Computed values

1. scandium gallium aluminum oxide Sc2GaAlO6 (P-6m2, No. 187): PW91 direction-averaged hole mass mh (harmonic mean) 1.214 m_0
2. GeO3Ti (Pm-3m, No. 221): DFT-PBE (remark: doubtful) direction-averaged hole mass mh (harmonic mean) 1.489 m_0
3. gallium aluminum nitride GaAlN2 (P3m1, No. 156), +0.8% (0001) biaxial strain: DFT (LDA) direction-averaged hole mass mh (harmonic mean) 0.751 m_0, elastic strain energy 1.913 meV/atom, ⟨σ∥⟩ (tension positive) 3.544 GPa
4. hafnium platinum sulfide HfPtS4 (C2/m, No. 12): DFT-r2SCAN direction-averaged hole mass mh (harmonic mean) 1.043 m_0
5. Al6PAs5 (Pm), -3% biaxial strain in the (001) plane: rSCAN direction-averaged hole mass mh (harmonic mean) 0.291 m_0
6. MnTe (manganese(II) telluride) (Cmc2_1, No. 36): DFT-PBEsol (remark: doubtful) direction-averaged hole mass mh (harmonic mean) 0.754 m_0; vs lab value: MnTe (hexagonal, P63/mmc): hole mass = 0.47 m_e (5e+19 carriers per cm³, 77 to 240 K, p-type, from thermopower)
7. scandium indium nitride ScInN2 (Pmmn, No. 59): DFT-PBE direction-averaged hole mass mh (harmonic mean) 0.582 m_0
8. Mg3Al2O6 (R3m), +1.6% biaxial strain in the (0001) plane: DFT-PBEsol (remark: doubtful) direction-averaged hole mass mh (harmonic mean) 2.406 m_0
9. hafnium titanium oxide Hf3TiO8 (I-42m, No. 121): DFT-PBE direction-averaged hole mass mh (harmonic mean) 1.651 m_0
10. O5SbTa (Pm, No. 6), -0.8% (100) biaxial strain: DFT (LDA) (remark: doubtful) direction-averaged hole mass mh (harmonic mean) 1.832 m_0
11. nickel zinc titanium oxide NiZnTi2O6 (R3, No. 146), -2% strain applied along the [1-100] axis: WC (remark: doubtful) direction-averaged hole mass mh (harmonic mean) 4.629 m_0
12. TlO4Cl (F-43m): revPBE (remark: doubtful) direction-averaged hole mass mh (harmonic mean) 3.538 m_0